Computed values

Crystal & System & Theory & Conduction band minimum below the vacuum level [eV] & lab value \\
\hline
B4 MgO (11$\bar{2}$0) & 6.6 Å thick layer & r2SCAN & 2.2 & MgO (Fm-3m): electron affinity = 1 eV \\